DFT results

ZrSi3O8 (P-4m2)
functional: GGA-PBEsol
m_e*: 0.74 mₑ

Ga4Se3S (P3m1)
functional: PBE+D3(BJ)
m_e*: 0.13 mₑ

WMo3S8 (P-6m2)
functional: GGA-PBE
m_e*: 0.65 mₑ

antifluorite PbMg2, at 4 GPa
functional: mBJ
remark: doubtful: the gap is so narrow that the bands may be inverted
m_e*: 0.25 mₑ
experimental value: PbMg2 (Fm-3m) at ambient pressure: electron mass 0.04 m_e

calcite LuBO3
functional: MS2
m_e*: 0.46 mₑ

ScSbO4 (Cmmm)
functional: mBJ
remark: doubtful: the differences between the cells may be largely numerical noise or rounding
m_e*: 0.43 mₑ

InB2AlN4 (P3m1)
functional: PW91
m_e*: 0.48 mₑ

MoSSe (P6_3mc), +0.8% uniaxial strain along [1-100]
functional: LDA
remark: doubtful
m_e*: 0.53 mₑ

TiSiC2 (P3m1)
functional: revPBE
m_e*: 0.95 mₑ

Pt2SnS3Se3 (P3m1)
functional: r²SCAN+D3(BJ)
m_e*: 0.49 mₑ

TaSn2ScO6 (Pmm2)
functional: LAK
m_e*: 0.37 mₑ

TiSiO4 (P-421m)
functional: GGA-PBE
m_e*: 2.17 mₑ